First-principles data

| crystal | system | theory | remark | result |
|---|---|---|---|---|
| Si(110) surface with all other sites capped by H | band of the Si-H stretch of SiH bonded to three Si (2 modes per cell) at the reacting site before the step Cl* + H* → HCl(g) (at two bonded surface atoms (Si-Cl and Ge-H)), 1.3 nm² cell | r²SCAN+rVV10 | - | mean length of the bonds involved in the stretch 1.490 Å; Cartesian harmonic force constant k coupling the two atoms along their bond 16.2 eV/Å² |
| SiO2(101) (α-cristobalite, 4.9 NH2/nm²) | band of the antisymmetric N-H stretch of weakly hydrogen-bonded NH2 bonded to Si (7 modes per cell) at the reacting site before the step N-H* + HfCl4 → N-HfCl3* + HCl, 1.6 nm² cell | HSE06-D3(BJ) | one of several forms of this termination | mean length of the bonds involved in the stretch 1.009 Å |
| NH2/NH-terminated β-Si3N4(0001) (6.0 NH2 nm⁻², 6.0 NH nm⁻²) | band of the less bonded N-H stretch of hydrogen-bonded NH2 bonded to Si (one mode per cell) at the reacting site after the step N-H* + Hf(NMe2)4 → N-Hf(NMe2)3* + HNMe2, 1.5 nm² cell | rev-vdW-DF2 | the product may have lower forms | mean length of the bonds involved in the stretch 1.019 Å |